Relaxed structures from a DFT study of an ordered monolayer of the phosphonic acid C18H39O3P (R-PO(OH)2 → RPO3H* + H*, R = octadecyl, H* on a surface anion) on bare tetragonal SrTiO3(001), TiO2-ended

They can include metastable forms, forms that only their symmetry keeps from distorting, and reference structures, such as a clean host or a free molecule. Many lattices were held, and may come from another functional. Learned potentials proposed many of the starting structures, and made any amorphous part.

A slab (36 C, 78 H, 54 O, 2 P, 12 Sr and 18 Ti atoms), relaxed in rev-vdW-DF2 with the first 30 atoms held:
200
Lattice="-5.5023 11.0046 0 -5.5023 -5.5023 0 0 0 54" pbc="T T F"
O -4.134 -4.062 1.019
O -6.871 -1.326 1
O -4.126 -1.311 1.007
O -1.369 -1.326 1
O -6.892 1.425 1.011
O -4.134 1.44 1.019
O -1.39 1.425 1.011
O -9.629 4.192 1.007
O -6.871 4.176 1
O -4.126 4.192 1.007
O -6.892 6.927 1.011
O -4.134 6.943 1.019
Ti -5.51 -0.082 1.092
Ti -8.258 2.672 1.094
Ti -2.755 2.672 1.094
Ti -5.51 5.42 1.092
Ti -8.258 8.175 1.094
Ti -5.51 10.922 1.092
Sr -5.503 -2.794 2.84
Sr -2.763 -0.042 2.839
Sr -5.503 2.709 2.84
Sr -8.266 5.46 2.839
Sr -2.763 5.46 2.839
Sr -5.503 8.211 2.84
O -2.747 -2.715 2.94
O -5.512 0.015 2.94
O -0.01 0.015 2.94
O -8.249 2.787 2.94
O -2.747 2.787 2.94
O -5.512 5.518 2.94
O -6.81 1.483 4.819
O -1.277 1.453 4.82
O -6.796 6.969 4.816
O -6.958 -1.295 4.924
O -1.442 -1.288 4.911
Ti -0.019 -0.011 4.881
O -4.055 1.307 4.895
Ti -8.25 2.715 4.881
O -9.557 6.803 4.921
O -4.051 6.82 4.871
O -4.203 -1.423 5.014
Ti -5.529 -0.013 4.961
Ti -2.746 2.707 4.958
O -9.699 4.071 5.041
O -4.187 4.062 5.015
O -6.966 4.208 4.958
Ti -5.526 5.497 4.96
Ti -8.242 8.216 4.963
Sr -2.771 -0.015 6.837
Sr -5.489 2.741 6.847
Sr -2.766 5.478 6.826
Sr -5.507 -2.734 6.856
O -0.166 0.11 6.912
O -5.677 0.165 6.888
O -8.186 2.549 6.91
O -2.612 2.56 6.889
Sr -8.206 5.554 6.909
O -5.593 5.655 6.864
O -8.139 8.15 6.868
Sr -5.529 8.235 6.896
O -4.113 -1.383 8.431
O -4.145 4.144 8.417
O -6.91 -1.399 8.732
Ti -8.25 2.833 8.718
O -6.888 4.016 8.678
O -9.638 4.119 8.739
Ti -10.913 5.507 8.721
O -4.242 -4.116 8.751
O -1.394 -1.379 8.82
O -4.156 1.354 8.782
Ti -5.297 -0.09 8.871
Ti -2.852 2.969 8.859
Ti -5.484 5.597 8.891
O -6.938 6.829 8.922
O -4.138 6.852 8.865
Ti -8.165 8.288 8.916
O -1.393 1.27 9.493
O -6.982 1.374 9.518
H -7.59 0.68 9.858
H -2.079 0.67 9.862
H -6.08 -3.372 10.75
O -5.281 4.926 10.722
O -3.245 -2.402 10.773
O -5.109 -0.613 10.788
O -3.31 3.243 10.799
H -5.977 2.149 10.978
P -4.531 -1.88 11.449
P -4.573 3.79 11.482
O -5.62 -3.018 11.577
O -5.6 2.613 11.782
H -3.062 6.075 11.982
H -3.141 0.325 12.354
H -4.66 6.526 12.569
H -8.034 2.877 12.819
C -3.74 5.985 12.852
C -4.137 -1.445 13.141
H -2.048 -0.839 13.126
C -4.098 4.501 13.07
C -3.042 -0.366 13.212
H -3.238 3.927 13.451
H -5.077 -1.066 13.578
H -3.859 -2.356 13.698
H -1.988 2.086 13.668
H -7.201 5.162 13.652
C -8.49 2.691 13.809
H -9.513 3.112 13.766
H -4.927 4.392 13.788
C -8.581 1.179 14.04
H -7.567 0.766 14.192
C -3.143 0.458 14.495
H -4.135 0.951 14.511
C -2.056 1.524 14.62
H -8.651 5.35 14.641
H -6.272 7.408 14.552
H -1.067 1.042 14.747
C -7.621 4.944 14.655
H -6.788 -1.348 14.867
H -6.643 3.023 14.871
C -7.674 3.429 14.868
H -3.644 6.476 14.97
H -3.122 -0.21 15.38
C -6.711 7.181 15.544
H -7.732 7.614 15.531
H -5.378 9.634 15.503
H -3.332 2.919 15.668
C -6.805 5.666 15.729
C -6.806 -1.866 15.846
C -2.314 2.494 15.773
H -5.78 5.243 15.756
H -8.086 3.215 15.874
H -5.788 -2.275 15.989
H -6.106 0.805 15.966
H -1.306 -1.19 16.527
H -9.937 6.32 16.471
C -5.789 9.38 16.499
H -4.864 7.431 16.644
C -5.886 7.861 16.639
H -2.326 1.94 16.733
H -7.24 5.446 16.723
H -2.637 5.05 16.79
C -7.113 -0.842 16.937
C -6.129 0.327 16.964
H -5.452 3.015 17.022
H -5.105 -0.055 17.139
H -3.564 -2.499 17.413
H -5.878 -4.531 17.479
C -10.356 6.055 17.462
H -9.413 4.107 17.556
C -10.436 4.533 17.586
H -6.32 7.612 17.627
H -7.495 1.759 17.833
H -7.123 -1.342 17.926
C -6.468 1.383 18.014
C -5.493 2.56 18.03
H -4.745 5.236 18.111
H -4.472 2.187 18.235
H -2.713 -0.284 18.33
C -3.95 -2.759 18.419
H -4.975 -2.343 18.468
H -8.496 6.305 18.545
C -9.522 6.724 18.557
H -5.342 9.769 18.58
H -6.865 4.036 18.817
H -6.495 0.913 19.017
C -5.859 3.635 19.053
C -4.855 4.786 19.117
H -1.764 1.945 19.241
H -4.038 7.443 19.247
C -3.035 -0.559 19.355
H -3.856 4.386 19.38
H -7.553 8.519 19.417
C -3.081 -2.083 19.48
H -4.058 -0.15 19.472
H -9.944 6.466 19.548
H -6.222 6.305 19.825
H -5.949 3.173 20.056
C -5.245 5.872 20.118
H -1.082 -0.294 20.232
C -4.212 6.991 20.243
C -2.071 1.63 20.253
C -2.103 0.106 20.369
H -3.067 2.065 20.444
H -8.864 4.123 20.365
H -3.451 -2.355 20.488
H -8.743 1.055 20.552
H -5.58 8.527 20.912
H -1.366 2.079 20.971
H -5.408 5.413 21.112
C -4.615 8.087 21.229
H -2.408 -0.185 21.391
C -9.073 3.693 21.364
H -8.172 6.353 21.496
H -8.116 3.254 21.707
H -10.424 5.273 21.958
H -4.803 7.636 22.223
C -9.484 4.815 22.319
C -8.411 5.893 22.469
H -7.475 5.467 22.868
H -8.731 6.696 23.151
H -9.719 4.382 23.309

A slab (36 C, 78 H, 54 O, 2 P, 12 Sr and 18 Ti atoms), relaxed in rev-vdW-DF2 with the first 30 atoms held:
200
Lattice="-5.5023 11.0046 0 -5.5023 -5.5023 0 0 0 54" pbc="T T F"
O -4.134 -4.062 1.019
O -6.871 -1.326 1
O -4.126 -1.311 1.007
O -1.369 -1.326 1
O -6.892 1.425 1.011
O -4.134 1.44 1.019
O -1.39 1.425 1.011
O -9.629 4.192 1.007
O -6.871 4.176 1
O -4.126 4.192 1.007
O -6.892 6.927 1.011
O -4.134 6.943 1.019
Ti -5.51 -0.082 1.092
Ti -8.258 2.672 1.094
Ti -2.755 2.672 1.094
Ti -5.51 5.42 1.092
Ti -8.258 8.175 1.094
Ti -5.51 10.922 1.092
Sr -5.503 -2.794 2.84
Sr -2.763 -0.042 2.839
Sr -5.503 2.709 2.84
Sr -8.266 5.46 2.839
Sr -2.763 5.46 2.839
Sr -5.503 8.211 2.84
O -2.747 -2.715 2.94
O -5.512 0.015 2.94
O -0.01 0.015 2.94
O -8.249 2.787 2.94
O -2.747 2.787 2.94
O -5.512 5.518 2.94
O -1.289 1.446 4.82
O -6.817 1.475 4.825
O -6.802 6.96 4.817
O -6.953 -1.3 4.922
O -1.436 -1.296 4.913
Ti -0.017 -0.008 4.881
O -4.064 1.312 4.907
Ti -8.245 2.719 4.876
O -6.961 4.201 4.948
O -9.564 6.808 4.913
O -4.056 6.825 4.882
O -4.198 -1.42 5.01
Ti -5.526 -0.012 4.961
Ti -2.743 2.713 4.969
O -9.696 4.076 5.04
O -4.183 4.064 5.014
Ti -5.519 5.494 4.965
Ti -8.24 8.217 4.956
Sr -2.765 -0.008 6.831
Sr -2.759 5.476 6.845
Sr -5.509 -2.731 6.851
O -5.68 0.142 6.892
O -0.167 0.13 6.907
O -8.179 2.577 6.902
O -2.612 2.575 6.9
Sr -5.478 2.741 6.86
Sr -8.2 5.552 6.898
O -5.594 5.632 6.868
O -8.139 8.139 6.859
Sr -5.527 8.229 6.884
O -4.103 -1.388 8.42
O -4.137 4.146 8.45
O -4.242 -4.111 8.749
Ti -8.266 2.844 8.702
O -6.874 4.002 8.723
O -9.634 4.134 8.721
Ti -10.919 5.52 8.715
O -6.898 -1.43 8.785
O -4.161 1.35 8.772
O -4.147 6.871 8.846
O -6.882 9.62 8.786
Ti -5.284 -0.108 8.869
Ti -2.854 2.959 8.907
Ti -5.477 5.598 8.916
O -6.937 6.816 8.913
Ti -8.148 8.28 8.888
O -7.001 1.312 9.401
O -1.394 1.259 9.52
H -7.601 0.646 9.804
H -2.074 0.652 9.888
H -6.149 2.123 10.552
O -3.185 -2.398 10.738
H -6.009 -3.316 10.832
O -5.03 -0.591 10.813
O -3.387 3.201 10.844
O -5.222 5.003 10.772
O -5.833 2.571 11.402
P -4.729 3.692 11.429
P -4.429 -1.848 11.465
O -5.525 -2.98 11.645
H -7.205 4.976 12.644
C -3.851 -1.497 13.137
H -3.294 -0.544 13.07
H -6.287 -0.117 13.212
C -4.573 3.998 13.199
H -3.109 -2.288 13.346
H -4.131 5.002 13.315
H -9.646 5.88 13.482
H -3.831 3.27 13.575
C -6.976 4.91 13.723
H -6.306 2.857 13.789
C -5.89 3.859 13.985
H -6.607 5.91 14.022
H -8.665 3.619 14.107
H -5.52 -2.377 14.163
C -4.914 -1.46 14.233
C -5.844 -0.249 14.217
H -5.266 0.674 14.422
H -8.325 0.98 14.353
H -1.006 1.076 14.498
C -8.247 4.563 14.508
C -9.343 5.632 14.518
H -5.511 9.794 14.854
H -7.509 -1.356 15.004
H -8.936 6.566 14.954
H -5.64 3.885 15.06
H -4.401 -1.503 15.212
C -6.951 -0.431 15.251
C -10.568 5.189 15.328
H -5.037 7.173 15.302
C -7.94 0.724 15.361
C -0.637 0.763 15.495
H -3.257 1.751 15.589
H -7.97 4.341 15.559
H -7.426 1.633 15.725
H -5.68 -3.841 15.949
H -2.31 -0.556 15.911
H -4.045 4.92 15.956
H -6.5 -0.617 16.246
H -7.34 7.827 16.241
H -10.233 4.862 16.333
C -3.606 5.882 16.281
C -4.702 6.941 16.332
C -1.82 0.329 16.363
C -2.852 1.439 16.574
H -5.415 2.468 16.673
H -6.321 5.568 16.749
H -4.291 7.885 16.736
H -2.345 2.333 16.987
H -4.518 0.151 17.084
H -4.131 -2.528 17.237
C -5.902 6.503 17.169
H -1.443 -0.008 17.349
H -3.224 5.698 17.304
C -7.001 7.557 17.262
C -4.013 1.048 17.491
H -8.643 6.198 17.643
C -5.037 2.169 17.67
H -7.614 3.193 17.657
H -6.581 8.486 17.694
H -4.534 3.066 18.083
C -8.198 7.106 18.095
C -3.767 -2.82 18.241
H -6.712 0.888 18.155
H -5.559 6.245 18.191
H -6.346 -1.804 18.294
H -3.615 0.746 18.48
C -6.227 1.798 18.556
H -9.845 3.957 18.632
H -5.441 -4.131 18.651
H -3.31 -1.909 18.673
C -7.265 2.917 18.672
C -4.954 -3.246 19.103
H -8.955 1.642 19.118
H -6.783 3.826 19.081
H -7.847 6.8 19.101
C -5.982 -2.131 19.288
H -3.022 4.44 19.301
H -1.115 -0.86 19.549
C -8.473 2.547 19.534
H -5.866 1.523 19.567
C -9.511 3.664 19.648
H -5.483 -1.247 19.732
H -2.181 2.099 19.715
H -4.587 -3.575 20.095
H -9.036 4.566 20.081
H -5.688 7.865 20.066
C -1.677 2.982 20.155
H -5.212 5.223 20.231
C -2.684 4.122 20.307
H -8.128 2.262 20.547
C -5.229 8.78 20.487
C -6.289 9.879 20.572
H -7.676 -0.499 20.743
H -4.413 2.889 20.73
H -2.48 -2.433 21.004
H -0.332 -0.209 20.99
H -6.824 -2.837 21.155
C -3.907 3.777 21.157
C -4.905 4.932 21.254
C -1.999 -1.528 21.412
H -2.757 -0.73 21.441
H -4.899 8.51 21.509
H -6.676 3.73 21.677
H -4.395 5.817 21.677
C -6.143 4.604 22.086
H -6.852 5.448 22.106
H -3.581 3.483 22.173
H -7.206 9.255 22.451
H -5.871 4.371 23.128

A slab (36 C, 78 H, 54 O, 2 P, 12 Sr and 18 Ti atoms), relaxed in rev-vdW-DF2 with the first 30 atoms held:
200
Lattice="-5.5023 11.0046 0 -5.5023 -5.5023 0 0 0 54" pbc="T T F"
O -4.134 -4.062 1.019
O -6.871 -1.326 1
O -4.126 -1.311 1.007
O -1.369 -1.326 1
O -6.892 1.425 1.011
O -4.134 1.44 1.019
O -1.39 1.425 1.011
O -9.629 4.192 1.007
O -6.871 4.176 1
O -4.126 4.192 1.007
O -6.892 6.927 1.011
O -4.134 6.943 1.019
Ti -5.51 -0.082 1.092
Ti -8.258 2.672 1.094
Ti -2.755 2.672 1.094
Ti -5.51 5.42 1.092
Ti -8.258 8.175 1.094
Ti -5.51 10.922 1.092
Sr -5.503 -2.794 2.84
Sr -2.763 -0.042 2.839
Sr -5.503 2.709 2.84
Sr -8.266 5.46 2.839
Sr -2.763 5.46 2.839
Sr -5.503 8.211 2.84
O -2.747 -2.715 2.94
O -5.512 0.015 2.94
O -0.01 0.015 2.94
O -8.249 2.787 2.94
O -2.747 2.787 2.94
O -5.512 5.518 2.94
O -6.805 1.458 4.834
O -1.296 1.451 4.847
O -9.555 6.815 4.823
Ti -5.538 -0.022 4.878
O -4.066 1.326 4.874
Ti -8.287 2.715 4.874
O -4.05 6.824 4.875
O -6.8 6.971 4.854
O -4.195 -1.404 4.991
O -6.928 -1.295 4.96
O -1.431 -1.302 4.997
Ti -0.029 -0.012 4.974
Ti -2.762 2.7 4.951
O -9.67 4.058 5.009
O -4.172 4.077 4.975
O -6.944 4.195 4.951
Ti -5.552 5.495 4.959
Ti -8.283 8.196 4.968
Sr -2.795 -0.021 6.847
Sr -5.534 2.786 6.782
Sr -2.836 5.452 6.829
O -5.452 -5.321 6.891
Sr -5.522 -2.806 6.898
O -5.546 0.202 6.899
O -8.133 2.595 6.9
O -2.663 2.615 6.89
Sr -8.294 5.506 6.937
O -5.542 5.615 6.867
O -8.299 8.099 6.89
Sr -5.596 8.216 6.89
O -1.425 -1.251 8.468
O -4.209 4.057 8.466
O -4.203 -1.425 8.701
O -6.949 -1.183 8.742
Ti -5.471 -0.109 8.701
Ti -8.335 2.712 8.71
O -9.662 4.046 8.711
O -6.921 4.19 8.78
Ti -2.914 2.86 8.865
Ti -5.607 5.469 8.908
O -3.925 6.791 8.855
O -6.75 6.951 8.857
Ti -8.291 8.131 8.945
Ti -5.545 10.819 8.905
O -3.943 1.284 8.953
O -9.517 6.819 9.006
O -1.15 1.625 9.079
O -6.622 1.598 9.287
H -5.978 2.254 9.634
H -6.05 -3.358 9.654
H -3.252 0.569 10.225
O -2.423 -2.277 10.82
O -0.527 -0.512 10.803
O -3.115 3.336 10.81
O -5.105 5.045 10.822
H -7.786 0.617 10.932
O -3.008 0.197 11.146
P -1.918 -0.919 11.356
P -3.855 4.474 11.514
C -8.2 0.287 11.899
H -7.398 2.965 11.946
H -4.158 7.386 12.116
H -5.423 -4.734 12.44
H -7.371 -0.176 12.463
C -8.798 1.471 12.673
H -4.942 -2.506 12.754
C -7.758 2.57 12.918
O -4.321 3.842 12.914
H -6.698 -2.506 12.951
H -6.818 5.184 13.115
C -1.783 -0.95 13.155
H -5.174 4.203 13.24
H -9.125 4.221 13.258
C -5.751 -4.39 13.431
C -5.757 -2.856 13.418
H -2.423 1.101 13.393
H -6.871 2.122 13.407
H -6.438 9.393 13.405
H -2.7 -1.433 13.537
H -3.687 6.623 13.649
H -5.073 -0.36 13.734
C -1.604 0.46 13.763
C -8.277 3.73 13.773
H -4.99 -4.754 14.145
C -7.191 4.768 14.075
H -6.103 7.324 14.317
H -8.447 6.48 14.484
H -6.353 4.247 14.588
C -5.544 -0.659 14.693
H -6.582 -0.274 14.655
H -4.428 1.807 14.654
H -8.674 3.333 14.727
C -5.562 -2.19 14.782
H -1.735 0.382 14.857
C -7.621 5.931 14.971
H -4.599 -2.54 15.204
C -6.482 6.908 15.272
H -6.342 -2.523 15.495
H -3.523 4.028 15.487
H -5.507 9.543 15.474
C -4.747 1.551 15.682
H -5.63 6.359 15.721
H -3.747 -0.36 15.845
C -4.784 0.029 15.828
H -5.774 1.953 15.794
H -7.787 8.557 15.787
H -8.027 5.531 15.92
C -6.895 8.049 16.204
H -8.139 0.798 16.34
C -5.795 9.086 16.439
H -2.788 1.86 16.543
C -3.808 3.77 16.526
H -4.998 -4.737 16.562
C -3.817 2.247 16.677
H -4.84 4.151 16.665
H -5.225 -0.249 16.805
H -4.883 8.58 16.811
H -1.662 -0.376 17.098
H -7.322 3.064 17.215
H -7.22 7.627 17.174
H -7.34 -1.367 17.345
C -8.424 0.51 17.372
C -6.2 10.188 17.42
C -2.875 4.487 17.503
H -3.966 6.354 17.505
C -10.661 5.798 17.551
H -4.361 -2.542 17.691
H -4.11 1.979 17.711
H -9.686 5.357 17.839
H -6.407 5.303 18.093
H -6.48 0.898 18.239
H -1.023 1.806 18.283
C -7.571 2.765 18.254
C -7.525 1.24 18.371
H -8.606 3.116 18.432
H -6.394 9.744 18.414
H -3.137 4.201 18.541
C -5.545 -4.128 18.565
C -4.515 -3.006 18.685
H -3.69 -0.371 18.788
H -3.535 -3.437 18.97
H -5.59 3.112 19.048
H -5.432 7.531 18.979
C -6.65 4.994 19.129
C -6.623 3.469 19.226
H -7.679 5.358 19.32
H -5.876 -1.483 19.406
H -7.811 0.946 19.4
H -5.697 -4.597 19.557
C -4.899 -1.919 19.692
C -3.856 -0.805 19.793
H -3.029 1.838 19.816
H -4.66 5.305 19.914
C -5.702 7.202 19.995
H -2.883 -1.243 20.093
C -5.684 5.677 20.1
H -6.705 7.604 20.217
H -6.875 3.165 20.26
H -5.201 0.748 20.476
H -5.05 -2.377 20.689
H -4.992 7.667 20.697
C -4.226 0.313 20.768
C -3.175 1.424 20.83
H -2.201 0.985 21.116
H -5.934 5.372 21.133
H -4.493 3.018 21.524
H -4.373 -0.111 21.78
C -3.533 2.551 21.797
H -2.765 3.341 21.799
H -3.629 2.174 22.829
